First-principles data

Q: What does hybrid DFT (HSE06) give for wurtzite CdS (P63mc) (on the r2SCAN+rVV10 structure) (remark: on the structure from r²SCAN+rVV10, of the electrons alone, at long wavelengths)?
A: The RI is 2.26 and the birefringence is 0.0143.
Measurements on it find a refractive index of 2.48 (hexagonal, 6mm, at 630 nm, uniaxial) and a size of the birefringence of 0.014 (single crystal, at 550 nm).

Task: estimate the r²SCAN+D3 result for alpha-SnSe (Pnma) (remark: of the electrons alone, at long wavelengths).
Answer: RI 3.85 and birefringence 0.251
Measurements on it find a refractive index of 3.8 (at 589 nm).

Q: What does DFT-PBEsol give for cubic SrF2 (Fm-3m) (on the r2SCAN structure) (remark: on the structure from r²SCAN, of the electrons alone, at long wavelengths)?
A: The RI is 1.51 and the birefringence is 0.000.
When it is measured, the refractive index is 1.442 (at 589 nm, 298 K).

Q: What does r²SCAN0 give for cubic BaSnO3 (#221) (remark: of the electrons alone, at long wavelengths)?
A: The RI is 1.96 and the birefringence is 0.000.
In experiments on it, the refractive index is 2.07 (single crystal, at 800 nm, melt-grown, ellipsometry).

Task: estimate the r²SCAN0 result for zircon-type YVO4 (remark: of the electrons alone, at long wavelengths).
Answer: RI 1.90 and birefringence 0.164
Experimentally, it has a refractive index of 1.98 (zircon type, at 589 nm, synthetic) and a size of the birefringence of 0.2268 (single crystal, at 589 nm, positive uniaxial).

Task: estimate the r²SCAN+rVV10 result for zinc blende CdTe (#216) (remark: of the electrons alone, at long wavelengths).
Answer: RI 2.73 and birefringence 0.000
Experiment gives it a refractive index of 2.74 (single crystal, average index).

Task: estimate the revPBE+D3 result for α-CaF2 (remark: of the electrons alone, at long wavelengths).
Answer: RI 1.50 and birefringence 0.000
In the lab, it shows a refractive index of 1.44 (fluorite, at 589 nm, colorless). In the lab, CaF2 (Fm-3m) shows a size of the birefringence of 0.0025 (evaporated film, from columnar microstructure, optic axis normal to film).

Task: estimate the PBE0 result for wurtzite AlN (P63mc) (remark: of the electrons alone, at long wavelengths).
Answer: RI 2.03 and birefringence 0.0434
In experiments on it, the refractive index is 2.15 (at 413.3 nm).

Q: What does DFT-PBE give for perovskite KCoF3 (#221) (remark: of the electrons alone, at long wavelengths)?
A: The RI is 1.74 and the birefringence is 0.000.
Experimentally, KCoF3 (Pm-3m) has a refractive index of 1.475 (at 589 nm).

Task: estimate the r²SCAN+U with independent particles and r²SCAN+U's gap, at long wavelengths result for spinel CoCr2O4 (Fd-3m) (on the r2SCAN+U structure).
Answer: RI 2.28 and birefringence 0.000

Task: estimate the revPBE result for SmPO4 (#14) (remark: of the electrons alone, at long wavelengths).
Answer: RI 1.86 and birefringence 0.0865

Q: What does r²SCAN+U with independent particles and r²SCAN+U's gap, at long wavelengths give for cubic perovskite RbCoF3 (on the r2SCAN+U structure)?
A: The RI is 1.58 and the birefringence is 0.00109.
Experimentally, it has a refractive index of 1.511 (at 589 nm).

Q: What does r²SCAN with independent particles and r²SCAN's gap, at 589 nm give for Li2GeO3 (#36) (on the r2SCAN structure)?
A: The RI is 1.76 and the birefringence is 0.0320.
As measured, it has a refractive index of 1.73 (orthorhombic, at 589 nm).

Task: estimate the BLYP result for NiO (Fm-3m) (remark: of the electrons alone, at long wavelengths).
Answer: RI 4.05 and birefringence 0.000
In the lab, it shows a refractive index of 2.33 (298 K, in the visible) and a size of the birefringence of 0.003 (at 590 nm, thin layer, single antiferromagnetic domain below Néel temperature, optic axis [111], approximate).

Q: What does r²SCAN0 give for YAlO3 (Pnma) (remark: of the electrons alone, at long wavelengths)?
A: The RI is 1.89 and the birefringence is 0.0236.
When it is measured, the refractive index is 1.96 and the size of the birefringence is 0.017 (single crystal, at 589 nm).

Q: What does PBE0 give for spinel CdCr2S4 (remark: of the electrons alone, at long wavelengths)?
A: The RI is 2.68 and the birefringence is 0.000.
When it is measured, the refractive index is 2.84 (polycrystal, at 10000 nm, hot-pressed).